Simulation summary

## barium tungsten oxide [#15], Pd at the W position, substitution level 1/4
optB88-vdW results
remark: doubtful: it includes the strain energy of another functional's geometry
substitution energy: 11.45 eV

## Ti2Mo3Si4 [#14], In at the Si position (next to 4 Mo, 1 Si and 4 Ti), substitution level 1/16
vdW-DF2 results
density of states within about 0.4 eV of the Fermi level: 0.733 states/eV per atom